With PBEsol, we obtain for CrNb2CN2 (P-3m1) a formation energy of -0.8 eV per atom.